Simulation summary

Within r²SCAN+rVV10, monoclinic SbS₂ [P2₁, No. 4] is found to have an electron density of states mass of 1.1 m_e, an effective density of conduction states at 300 K of 2.7e+19 per cm³, a distance to the next conduction band of 0.06 eV, a hole mass of 0.77 m_e, a hole density of states mass of 1.2 m_e and an effective density of valence states at 300 K of 3.4e+19 per cm³. Within r2SCAN meta-GGA, Sc3AlSe6 [Cmc21] is found to have an electron density of states mass of 1.9 m_e, an effective density of conduction states at 300 K of 6.8e+19 per cm³, a distance to the next conduction band of 0.00 eV, a hole mass of 0.67 m_e, a hole density of states mass of 1.1 m_e and an effective density of valence states at 300 K of 3.1e+19 per cm³. Within r²SCAN+rVV10, monoclinic potassium selenide KSe₃ [C2, No. 5] is found to have an electron density of states mass of 1.2 m_e, an effective density of conduction states at 300 K of 3.1e+19 per cm³, a distance to the next conduction band of 0.48 eV, a hole mass of 0.86 m_e, a hole density of states mass of 0.90 m_e and an effective density of valence states at 300 K of 2.1e+19 per cm³. orthorhombic sodium cerium copper telluride NaCeCuTe₃ [Cmcm, No. 63] was studied in r²SCAN+rVV10, where its electron density of states mass equals 30 m_e, its effective density of conduction states at 300 K equals 4.1e+21 per cm³, its distance to the next conduction band equals 0.00 eV, its hole mass equals 1.4 m_e, its hole density of states mass equals 3.7 m_e and its effective density of valence states at 300 K equals 1.8e+20 per cm³. monoclinic C₁₀H₁₂O₄S [P2₁, No. 4] was studied in r²SCAN+rVV10, where its electron density of states mass equals 9.2 m_e, its effective density of conduction states at 300 K equals 7e+20 per cm³, its distance to the next conduction band equals 0.00 eV, its hole mass equals 4.7 m_e, its hole density of states mass equals 10 m_e and its effective density of valence states at 300 K equals 8e+20 per cm³. Within r2SCAN meta-GGA, orthorhombic lithium superoxide (LiO₂) [Pbca, No. 61] is found to have an electron density of states mass of 14 m_e, an effective density of conduction states at 300 K of 1.4e+21 per cm³, a distance to the next conduction band of its spin of 0.00 eV, a hole mass of 2.7 m_e, a hole density of states mass of 4.8 m_e and an effective density of valence states at 300 K of 2.7e+20 per cm³. Within r²SCAN+U, trigonal barium yttrium cobalt fluoride Ba₂YCo₂F₁₁ [P3₂, No. 145] is found to have an electron density of states mass of 27 m_e, an effective density of conduction states at 300 K of 3.6e+21 per cm³, a distance to the next conduction band of its spin of 0.00 eV, a distance to the conduction bottom of the other spin of 0.16 eV, a hole density of states mass of 24 m_e and an effective density of valence states at 300 K of 3e+21 per cm³. Within r2SCAN meta-GGA, NaPt2Se3 [P63mc] is found to have an electron density of states mass of 1.2 m_e, an effective density of conduction states at 300 K of 3.4e+19 per cm³, a distance to the next conduction band of 0.05 eV, a hole mass of 2.6 m_e, a hole density of states mass of 10 m_e and an effective density of valence states at 300 K of 8e+20 per cm³. BaWN3 [C2/m] was studied in r2SCAN meta-GGA, where its electron density of states mass equals 5.9 m_e, its effective density of conduction states at 300 K equals 3.6e+20 per cm³, its distance to the next conduction band equals 0.68 eV, its hole mass equals 2.1 m_e, its hole density of states mass equals 3.6 m_e and its effective density of valence states at 300 K equals 1.7e+20 per cm³. monoclinic yttrium nickel platinum oxide Y₂NiPtO₆ [P2₁/c, No. 14] was studied in r²SCAN+U, where its electron density of states mass equals 3.9 m_e, its effective density of conduction states at 300 K equals 1.9e+20 per cm³, its distance to the next conduction band of its spin equals 0.00 eV, its distance to the conduction bottom of the other spin equals 0.10 eV, its hole mass equals 2.0 m_e and its hole density of states mass equals 1.4 m_e. Within r2SCAN meta-GGA, trigonal sodium radium rhodium fluoride NaRaRhF₆ [P312, No. 149] is found to have an electron density of states mass of 16 m_e, an effective density of conduction states at 300 K of 1.6e+21 per cm³, a distance to the next conduction band of 0.02 eV, a hole mass of 39 m_e, a hole density of states mass of 39 m_e and an effective density of valence states at 300 K of 6.1e+21 per cm³. Within r²SCAN+rVV10, triclinic Fe(C₄H₄N₈)(SCN)₂·2H₂O [P-1, No. 2] is found to have an electron density of states mass of 5.9 m_e, an effective density of conduction states at 300 K of 3.6e+20 per cm³, a distance to the next conduction band of 1.96 eV, a hole mass of 5.8 m_e, a hole density of states mass of 9.7 m_e and an effective density of valence states at 300 K of 7.6e+20 per cm³. rhombohedral cesium bismuth beryllium chloride CsBiBe₂Cl₈ [R-3, No. 148] was studied in r²SCAN+rVV10, where its electron density of states mass equals 6.7 m_e, its effective density of conduction states at 300 K equals 4.3e+20 per cm³, its distance to the next conduction band equals 0.00 eV, its hole mass equals 7.3 m_e, its hole density of states mass equals 17 m_e and its effective density of valence states at 300 K equals 1.8e+21 per cm³. Ag2CdO4 [I41/amd] was studied in r2SCAN meta-GGA, where its electron density of states mass equals 4.0 m_e, its effective density of conduction states at 300 K equals 2e+20 per cm³, its distance to the next conduction band equals 0.00 eV, its hole mass equals 2.7 m_e, its hole density of states mass equals 6.5 m_e and its effective density of valence states at 300 K equals 4.2e+20 per cm³. cubic barium yttrium tantalate was studied in r2SCAN meta-GGA, where its electron density of states mass equals 2.5 m_e, its effective density of conduction states at 300 K equals 9.7e+19 per cm³, its distance to the next conduction band equals 0.00 eV, its hole mass equals 2.2 m_e, its hole density of states mass equals 7.2 m_e and its effective density of valence states at 300 K equals 4.9e+20 per cm³. triclinic C₁₀H₁₄MnN₄O₈ [P-1, No. 2] was studied in r²SCAN+rVV10, where its electron density of states mass equals 2.4 m_e, its effective density of conduction states at 300 K equals 9.2e+19 per cm³, its distance to the next conduction band of its spin equals 0.02 eV, its distance to the conduction bottom of the other spin equals 0.06 eV, its hole mass equals 19 m_e and its hole density of states mass equals 10 m_e. monoclinic Tl₂TeSe₄ [C2/m, No. 12] was studied in r²SCAN+rVV10, where its electron density of states mass equals 0.48 m_e, its effective density of conduction states at 300 K equals 8.3e+18 per cm³, its distance to the next conduction band equals 1.15 eV, its hole mass equals 0.49 m_e, its hole density of states mass equals 1.7 m_e and its effective density of valence states at 300 K equals 5.7e+19 per cm³. CeHS [P63/mmc] was studied in r2SCAN meta-GGA, where its electron density of states mass equals 0.34 m_e, its effective density of conduction states at 300 K equals 4.9e+18 per cm³, its distance to the next conduction band of its spin equals 0.44 eV, its distance to the conduction bottom of the other spin equals 0.23 eV, its hole mass equals 5.8 m_e and its hole density of states mass equals 6.5 m_e. rhombohedral neptunium zinc arsenide NpZn₃As₃ [R-3, No. 148] was studied in r2SCAN meta-GGA, where its electron density of states mass equals 0.86 m_e, its effective density of conduction states at 300 K equals 2e+19 per cm³, its distance to the next conduction band of its spin equals 0.18 eV, its distance to the conduction bottom of the other spin equals 0.21 eV, its hole mass equals 0.36 m_e and its hole density of states mass equals 0.49 m_e. orthorhombic ordered Ba₀.₂₅Sr₀.₅Ca₀.₂₅Cl₂ [Pmmm, No. 47] was studied in r²SCAN+rVV10, where its electron density of states mass equals 1.0 m_e, its effective density of conduction states at 300 K equals 2.6e+19 per cm³, its distance to the next conduction band equals 0.16 eV, its hole mass equals 1.3 m_e, its hole density of states mass equals 3.9 m_e and its effective density of valence states at 300 K equals 1.9e+20 per cm³. tetragonal yttrium oxytungstate (Y₂WO₆) [P4₂/mnm, No. 136] was studied in r2SCAN meta-GGA, where its electron density of states mass equals 2.5 m_e, its effective density of conduction states at 300 K equals 9.9e+19 per cm³, its distance to the next conduction band equals 0.19 eV, its hole mass equals 2.5 m_e, its hole density of states mass equals 2.5 m_e and its effective density of valence states at 300 K equals 9.7e+19 per cm³. Within r²SCAN+rVV10, trigonal ordered CdSe₀.₈S₀.₂ [P3m1, No. 156] is found to have an electron density of states mass of 0.11 m_e, an effective density of conduction states at 300 K of 9.4e+17 per cm³, a distance to the next conduction band of 0.40 eV, a hole mass of 1.2 m_e, a hole density of states mass of 1.5 m_e and an effective density of valence states at 300 K of 4.8e+19 per cm³. Within r2SCAN meta-GGA, RbNdW2O8 [C2/c] is found to have an electron density of states mass of 6.3 m_e, an effective density of conduction states at 300 K of 4e+20 per cm³, a distance to the next conduction band of 0.08 eV, a hole mass of 6.0 m_e, a hole density of states mass of 12 m_e and an effective density of valence states at 300 K of 1e+21 per cm³. monoclinic rubidium niobium fluoride RbNbF₅ [C2/c, No. 15] was studied in r2SCAN meta-GGA, where its electron density of states mass equals 15 m_e, its effective density of conduction states at 300 K equals 1.5e+21 per cm³, its distance to the next conduction band of its spin equals 0.00 eV, its distance to the conduction bottom of the other spin equals 0.48 eV, its hole mass equals 4.4 m_e and its hole density of states mass equals 14 m_e. monoclinic lithium yttrium neptunium chloride Li₂YNpCl₈ [P2/m, No. 10] was studied in r²SCAN+rVV10, where its electron density of states mass equals 11 m_e, its effective density of conduction states at 300 K equals 9.6e+20 per cm³, its distance to the next conduction band of its spin equals 0.01 eV, its distance to the conduction bottom of the other spin equals 0.38 eV, its hole mass equals 5.4 m_e and its hole density of states mass equals 6.6 m_e. Within r2SCAN meta-GGA, monoclinic Gd₂Cu(SeO₃)₄ [P2₁/c, No. 14] is found to have an electron density of states mass of 3.8 m_e, an effective density of conduction states at 300 K of 1.8e+20 per cm³, a distance to the next conduction band of its spin of 0.08 eV, a distance to the conduction bottom of the other spin of 1.94 eV, a hole mass of 6.7 m_e and a hole density of states mass of 3.4 m_e. Within r2SCAN meta-GGA, monoclinic sodium lutetium palladium oxide NaLuPdO₃ [C2/m, No. 12] is found to have an electron density of states mass of 2.9 m_e, an effective density of conduction states at 300 K of 1.2e+20 per cm³, a distance to the next conduction band of 0.17 eV, a hole mass of 1.2 m_e, a hole density of states mass of 6.1 m_e and an effective density of valence states at 300 K of 3.8e+20 per cm³. Within r²SCAN+U, monoclinic zinc iron tungsten oxide Zn₂FeWO₆ [P2₁/c, No. 14] is found to have an electron density of states mass of 1.8 m_e, an effective density of conduction states at 300 K of 6e+19 per cm³, a distance to the next conduction band of its spin of 0.00 eV, a hole mass of 25 m_e, a hole density of states mass of 15 m_e and an effective density of valence states at 300 K of 1.4e+21 per cm³. Within r²SCAN+rVV10, orthorhombic Tl₅PS₄Br₂ [Amm2, No. 38] is found to have an electron density of states mass of 0.47 m_e, an effective density of conduction states at 300 K of 8.1e+18 per cm³, a distance to the next conduction band of 0.81 eV, a hole mass of 0.63 m_e, a hole density of states mass of 0.67 m_e and an effective density of valence states at 300 K of 1.4e+19 per cm³. Within r²SCAN+rVV10, orthorhombic Rb₂PbBr₃Cl [Immm, No. 71] is found to have an electron density of states mass of 1.2 m_e, an effective density of conduction states at 300 K of 3.2e+19 per cm³, a distance to the next conduction band of 0.19 eV, a hole mass of 0.34 m_e, a hole density of states mass of 1.0 m_e and an effective density of valence states at 300 K of 2.6e+19 per cm³. Within r²SCAN+U, monoclinic calcium manganese iron oxide Ca₃MnFe₂O₈ [P2₁, No. 4] is found to have an electron density of states mass of 7.0 m_e, an effective density of conduction states at 300 K of 4.6e+20 per cm³, a distance to the next conduction band of its spin of 0.13 eV, a hole mass of 1.5 m_e, a hole density of states mass of 2.0 m_e and an effective density of valence states at 300 K of 7.2e+19 per cm³. Within r2SCAN meta-GGA, monoclinic barium lead chromium oxide BaPbCr₂O₈ [C2/m, No. 12] is found to have an electron density of states mass of 2.6 m_e, an effective density of conduction states at 300 K of 1e+20 per cm³, a distance to the next conduction band of 0.19 eV, a hole mass of 6.4 m_e, a hole density of states mass of 8.8 m_e and an effective density of valence states at 300 K of 6.5e+20 per cm³.